1. monoclinic hafnium oxide (space group P21/c), Sr_Hf–Nb_Hf pair, in its lowest form at each charge: DD-r2SCAN (remark: not checked against measurements) lowest of the three principal elastic dipole components, charge -1, Fermi level pinned to the VBM (positive = lattice dilation) 7.7 eV, intermediate principal value of the elastic dipole tensor (positive = expansive) for charge state -1, Fermi level at the VBM 13.8 eV, elastic dipole tensor, max. principal value (q = -1, EF at VBM, > 0 for expansion) 19.4 eV